Computed values

We ran LAK on r²SCAN geometries on an O atom (bonded to 1 Ga and 2 Zn; 3.69 Å from the defect) at an O vacancy holding two H (charge +2; as one H on metal and a hydroxyl; the missing O was bonded to 1 In, 1 Ga and 1 Zn; nearest metals Ga at 1.8 Å, In at 2.1 Å, Zn at 2.6 Å, Ga at 3.1 Å and Zn at 3.8 Å) in amorphous InGaZnO$_4$ with a low mass density of 4.75 g cm⁻³ (remark: such values missed their lab check; a learned potential made the glass) and found that its quadrupole coupling C_Q of ¹⁷O is 4.32 MHz.
When an O atom (bonded to 1 In, 1 Ga and 2 Zn; 2.42 Å from the defect) at interstitial H (charge -1; as H on metal; nearest metals Zn at 1.6 Å, Zn at 1.7 Å, Ga at 2.3 Å, Zn at 2.8 Å and In at 3.1 Å) in amorphous In-Ga-Zn oxide (In:Ga:Zn = 1:3:6) is calculated with LAK on r²SCAN geometries (remark: such values missed their lab check; a learned potential made the glass; usually not the lowest form at this charge), the quadrupole coupling C_Q of ¹⁷O is -2.41 MHz.
We ran HSE06 on r²SCAN geometries on an O atom (bonded to 2 In and 1 Ga; 3.31 Å from the defect) at an O vacancy holding one H (charge +1; as H on metal; the missing O was bonded to 2 In and 2 Ga; nearest metals Ga at 1.8 Å, Ga at 2.1 Å, In at 2.5 Å, In at 2.5 Å and Zn at 3.2 Å) in a-In–Ga–Zn–O with cation ratio In:Ga:Zn = 4:2:3 (remark: such values missed their lab check; a learned potential made the glass) and found that its quadrupole coupling C_Q of ¹⁷O is 5.29 MHz.
When an O atom (bonded to 1 In and 3 Zn at 1.94 to 2.42 Å) in a-In-Zn-O (cation ratio In:Zn = 1:5) (pristine structure from quench run 1) is calculated with r²SCAN with semicore states (remark: such values missed their lab check; a learned potential made the glass), the quadrupole coupling C_Q of ¹⁷O is 3.93 MHz.